Calculated properties

formula, space group, system, method, remark, result
"freestanding corundum-type Al2O3 (α phase, R-3c) nanosheet with (0001) faces and a thickness of 7 cation layers", -, "indexed on a 4.8 × 4.8 × 13.0 Å cell, 2×2 cell, bare, doped with 2 N for O and 1 O vacancy per 78 Å² cell, dopants in the outermost cation layer", one-shot HSE06 on r2SCAN+rVV10 orbitals and geometries, the same calculation in r2SCAN+rVV10 missed its lab check, segregation energy from the film's middle (negative if favorable) -0.505 eV per N
clean AlN (11-20), -, "reaction Zn (adatom) + Al (top layer) → Zn (top layer) + Al (adatom) (an adatom's exchange into the top layer), cell cross-section 1.07 nm² parallel to the surface", ωB97M-V//r2SCAN+rVV10, not checked against measurements, reverse barrier (largest rise from a minimum to a saddle) 0.40 eV
non-crystalline In–Ga–Zn oxide with [In]:[Ga]:[Zn] = 3:1:1, -, "O atom (bonded to 2 In and 1 Ga at 1.82 to 2.33 Å), pristine structure from quench run 5", HSE06 on r2SCAN geometries, such values missed their lab check; a learned potential made the glass, quadrupole coupling C_Q of ¹⁷O 5.40 MHz
"hydroxylated α-cristobalite SiO2(101) (single silanols, 4.9 OH/nm²)", -, "reaction O-Zr(NMe2)3* + N2H4 → O-Zr(NMe2)2(NHNH2)* + HNMe2 (co-reactant's ligand exchange; following O-H* + Zr(NMe2)4 → O-Zr(NMe2)3* + HNMe2; the grafted Zr is bonded to one O and one OH of the surface), calculated in a cell of 1.63 square nanometers", r2SCAN+rVV10, not checked against measurements; the starting surface has a lower form, "adsorption energy before reaction (negative if bound) -0.98 eV; reaction energy (from the separated reactants to the separated products, at the best site found) -0.45 eV"
reaction MoO2(acac)2* → MoO(acac)2* + O* on Mo(110) precovered with 4.6 O per nm², -, "1.75 nm² cell, acac: acetylacetonate", harmonic transition-state theory on optB88-vdW//rev-vdW-DF2, "the same calculation in rev-vdW-DF2 missed its lab check on clean surfaces' barriers; the barrier may be too high, as the path starts above the reactants' lowest state; the saddle has no imaginary mode on a rigid slab; may be too fast, as any rise to the separated fragments isn't counted", "log10 of the forward rate constant in s⁻¹ (200 °C) 7.7; log10 of the forward rate constant in s⁻¹ (300 °C) 8.7; log10 of the forward rate constant in s⁻¹ (400 °C) 9.4; log10 of the reaction probability per collision from the gas (300 °C, if the layer doesn't block it) 0.0"
rutile GeO2, P42/mnm, "Sc on Ge's site, in its lowest form at each charge", HSE, not checked against measurements, "relaxation volume (charge -1, Fermi level at the valence band top) 9.0 Å³; relaxation volume (charge -1, Fermi level at the conduction band bottom) 0.6 Å³; slope of the formation energy with tensile biaxial strain in the (001) plane (charge -1, Fermi level at the valence band top) -146 meV/%; slope of the formation energy with tensile strain under uniaxial stress along [100] (charge -1, Fermi level at the valence band top) -40 meV/%"
reaction Al(CH3CH(CH2)CH3)(Cp)* → Al(CH3CH(CH2)CH3)* + (Cp)* on Al/Cu-terminated θ-CuAl2(101), -, -, rev-vdW-DF2, this method puts whole depositions too far uphill, reaction energy (each species adsorbed separately) -0.13 eV
gallium phosphide (GaP), -, "Mo_Ga center, most stable configuration of each charge state", r²SCAN, not checked against measurements, "relaxation volume (charge 0) 2.2 Å³; slope of the formation energy with tensile biaxial strain in the (001) plane (charge 0, minimum over orientations) -23 meV/%; slope of the formation energy with tensile biaxial strain in the (001) plane (charge 0, maximum over orientations) 4 meV/%; slope of the formation energy with tensile strain under uniaxial stress along [110] (charge 0, minimum over orientations) -11 meV/%; slope of the formation energy with tensile strain under uniaxial stress along [110] (charge 0, maximum over orientations) 2 meV/%"
hafnium oxide (HfO2), Pca21, "W_Hf center, charge -2, spin 1, about C1 symmetry, nucleus: Hf with 7 O at 2.06 to 2.21 Å, 3.45 Å from the atom with the most spin", HSE, hardly checked against measurements for such a metal; this charge is never the stable one; the electron may be partly the host's own; the isotropic part lacks core polarization, isotropic ¹⁷⁷Hf hyperfine coupling a 5.98 MHz; axial ¹⁷⁷Hf hyperfine coupling b (A∥ = a + 2b) 0.22 MHz
Si–C bond cleavage by HF in the low-k organosilicate cluster model Si(CH3)(OH)2-CH3 in aqueous solution, -, "+3 explicit H2O, [etchant] = 1 mol/L, alternative to the lowest-barrier path, dissociative", DLPNO-CCSD(T)/CBS//B3LYP-D4 plus ωB97M-V/SMD solvation, "this method missed its lab check; rough, as a constrained structure stands in for a saddle", Gibbs energy barrier at 25 °C (largest rise from the reactants or any minimum reached first) 178.7 kJ/mol
non-crystalline In–Ga–Zn oxide with [In]:[Ga]:[Zn] = 2:3:1, -, "In atom (bonded to 6 O at 2.09 to 2.30 Å), pristine structure from quench run 6", r²SCAN, "such values missed their lab check, which had only other elements; a learned potential made the glass", quadrupole coupling C_Q of ¹¹⁵In 119 MHz; field-gradient asymmetry η 0.61
second intermediate in the aqueous cleavage of the Ge-Ge bond of GeH(GeH3)(OH)-GeH3 (a cluster model of germanium) by water (helped by NH3), -, "3 further explicit waters, etchant at 1 mol/L, associative path; at this point: with the bond broken and a new group on the center", ωB97M-V/SMD//B3LYP-D4, -, intrinsic atomic orbital charge on the central Ge 1.02 e; intrinsic atomic orbital charge on the leaving Ge -0.39 e